Calculated properties

Task: estimate the SevenNet-l3i5 (machine-learned potential) result for hexagonal SiC (silicon carbide) [P-6m2].
Answer: energy per atom referenced to the R3m structure 1230 meV per atom